Computed values

- (111)-oriented silicon with hydrogen surface termination outside the reaction site, band of the antisymmetric Si-Cl stretch of Cl bonded to Si (one mode per cell) at the reacting site after the step SiH2Cl2(g) → SiHCl2* + H* (at two neighbouring top atoms (bare Si and bare Si)), 1.2 nm² cell: rev-vdW-DF2 (remark: not checked against measurements; the product may have lower forms) integrated IR absorption intensity per cell, polarised along the surface normal 0.0 km/mol
- OH-terminated α-cristobalite SiO2(101) with 4.9 single Si-OH groups per nm², band of the Hf-Cl stretch of Cl bonded to Hf (the higher in wavenumber of 2 such; one mode per cell) at the reacting site after the step O-HfCl3* + N2H4 → O-HfCl2(NHNH2)* + HCl (earlier: HfCl4 binds at O-H and loses Cl as HCl), 1.6 nm² cell: r²SCAN+rVV10 (remark: not checked against measurements; the product may have lower forms; less sure, as it couples to atoms that were held) integrated IR absorption intensity per cell, polarised along the surface normal 14 km/mol
- β-Si3N4(0001) covered with NH2 (6.0 nm⁻²) and NH (6.0 nm⁻²), band of the twist of NH2 bonded to two Si (one mode per cell) at the reacting site after the step N-MoCl4* + NH3 → N-MoCl3(NH2)* + HCl (earlier: MoCl5 binds at N-H and loses Cl as HCl; one surface proton had also moved), 1.5 nm² cell: rev-vdW-DF2 (remark: not checked against measurements; the product may have lower forms) integrated IR absorption intensity per cell, polarised along the surface normal 0.9 km/mol
- AlN(10-10), with one NH2 on each top Al and one H on each top N, band of the rock of CH3 bonded to N (mixed with the rock of CH3 bonded to C; the highest in wavenumber of 3 such; 3 modes per cell) at the reacting site after the step N-H* + Hf(NEtMe)4 → N-Hf(NEtMe)3* + HNEtMe, 0.9 nm² cell: PBEsol (remark: not checked against measurements; the product may have lower forms; rough, from few k-points) integrated IR absorption intensity per cell, summed over both in-plane polarisations 240 km/mol
- hydroxylated alpha-Al2O3 (0001) carrying 15.3 × 10¹⁴ bridging OH/cm², band of the C-H stretch of CH bonded to two C and Hf (the higher in wavenumber of 2 such; 4 modes per cell) at the reacting site after the step O-H* + Hf(MeCp)2Me(OMe) → O-Hf(MeCp)2(OMe)* + CH4, 1.4 nm² cell: rev-vdW-DF2 (remark: not checked against measurements; the product may have lower forms) integrated IR absorption intensity per cell, polarised along the surface normal 4.4 km/mol